{"compound": "In_n (n = 6) on O-precovered Mo(110) (½ ML O in threefold hollows, 2×1 periodicity)", "system": "lowest-energy non-flat-lying structure", "method": "r2SCAN+rVV10", "r_min(In-In) within the cluster [Å]": 3.09, "nearest-neighbour distance to surface O [Å]": 2.33, "q_B(cluster) [e]": 1.98, "total Hirshfeld spin moment of the cluster [μ_B]": 0.0, "binding energy of the cluster to the surface, relative to the free cluster in the same frozen geometry (positive if bound) [eV]": 8.91}
{"compound": "supported In_6 cluster on bare InP(110)", "system": "lowest-energy structure lying parallel to the surface", "method": "r2SCAN+rVV10", "remark": "the flat form isn't level", "r_min(In-In) within the cluster [Å]": 2.80, "nearest-neighbour distance to surface P [Å]": 2.56, "q_B(cluster) [e]": 1.57, "total Hirshfeld spin moment of the cluster [μ_B]": 0.0, "binding energy of the cluster to the surface, relative to the free cluster in the same frozen geometry (positive if bound) [eV]": 7.78}